compound & symmetry & theory & result & experiment \\
\hline
monoclinic gallium sulfide (Ga₂S₅) & C2/m, #12 & r2SCAN with independent particles and HSE06's gap & spread of the absorption onset energy E_onset between polarisations 0.61 eV; IPA optical dielectric constant 8.11; photovoltaic efficiency limit for an absorber thickness of 500 nm 6.8 %; absorption coefficient at 589 nm 0.00 per μm & - \\
black ZnP₂ & - & r2SCAN & theoretical density 3.59 g/cm3; signed distance to the hull of all other phases (positive above) -121 meV per atom; crystal binding energy relative to isolated atoms 3.08 eV per atom & density 3.55 g/cm³ (β, monoclinic) \\
orthorhombic intermetallic FeCo₂Sn₃ & Pmma, #51 & r2SCAN+DMFT at 600 K with a fixed double counting, paramagnetic, with an assumed rate for phonons & DMFT resistivity at 600 K 92 μΩ-cm & - \\
orthorhombic AsHS₂ & Pna2₁, #33 & PBEsol & net magnetic moment μ 0.00 μB per atom & - \\
monoclinic barium indium oxide (Ba₈In₈O₁₉) & Cm, #8 & r2SCAN & net magnetic moment μ 0.00 μB per atom & - \\
monoclinic LiInP₂O₇ & P2₁, #4 & HSE06, of the electrons alone, at long wavelengths & Δn 0.014; refractive index 1.582 & - \\
cubic magnesium zinc sulfide (MgZn₃S₄) & P4̄3m, #215 & Boltzmann equation in the hybrid HSE06 & off-diagonal share of the lattice thermal conductivity at room temperature in an HSE06 BTE calculation 1.26 %; HSE06 Boltzmann-transport lattice thermal conductivity anisotropy (highest/lowest direction) at room temperature 1.00; HSE06 lattice thermal conductivity along the least conductive direction at room temperature 18.6 W/(m K); phonon ⟨Γ/ω⟩ at room temperature (HSE06, BTE) 1.27 %; HSE06-BTE ⟨κ_l⟩ at room temperature 18.59 W/(m K) & - \\
tetragonal copper mercury gallium sulfide (CuHg₂GaS₄) & I4̄, #82 & r2SCAN+rVV10 & average volume per atom 21.7 A^3/atom & - \\